Calculated properties

With GGA-PBEsol, we obtain for BaCaPCl [R3m] an energy of formation of -1.68 eV/atom.
With SevenNet-l3i5 (machine-learned potential), we obtain for Hf₂Ta₃NbC₆ [No. 164] an energy of formation of -0.78 eV/atom.
With RPA@r²SCAN, we obtain for VGeBi [I4mm] an energy of formation of 0.14 eV/atom.
With HSE, we obtain for GaB₂NAs₂ [No. 156] (remark: doubtful: it includes the strain energy of another functional's geometry) an energy of formation of -0.26 eV/atom.
Calculations on In₃Li [No. 221] with r²SCAN+D3(BJ)-ATM yield an energy of formation of -0.20 eV/atom.
With HSE06+D3(BJ), we obtain for WTaS₂Se₂ [No. 187] an energy of formation of -0.91 eV/atom.
With HSE, we obtain for BeZn₃TeS₃ [No. 160] an energy of formation of -0.84 eV/atom.
Calculations on Ca₂Zn₃O₅ [No. 166] with r²SCAN yield an energy of formation of -2.18 eV/atom.
With PET-OMAD-S+D3(BJ) (machine-learned potential), we obtain for GeGaAsSe [No. 156] an energy of formation of -0.25 eV/atom.
Calculations on CuAuSn [No. 107] with GGA-PBEsol yield an energy of formation of -0.03 eV/atom.
Calculations on HfMn2S6 [P-3m1] with r²SCAN (remark: doubtful: it includes the strain energy of another functional's geometry) yield an energy of formation of -1.10 eV/atom.
With r²SCAN+D3(BJ), we obtain for TaAgAl [No. 107] an energy of formation of -0.05 eV/atom.
With GGA-PBEsol, we obtain for LuHfGe₄ [No. 6] (remark: doubtful: it relaxed to a cell whose proportions differ from the given one's by over 8%) an energy of formation of -0.61 eV/atom.
With r²SCAN, we obtain for Cu₂ZnGeTe₂Se₂ [No. 1] an energy of formation of -0.32 eV/atom.
With optB88-vdW, we obtain for Mg3Cd3HfO8 [C2/m] an energy of formation of -2.35 eV/atom.
Calculations on InAlPAs [No. 9] with PET-OMat-S (machine-learned potential) yield an energy of formation of -0.39 eV/atom.